First-principles data

r2SCAN run on orthorhombic ScCa2O3 [Immm, No. 71] finished: density of states within about 0.2 eV of the Fermi energy = 0.272 states/eV per atom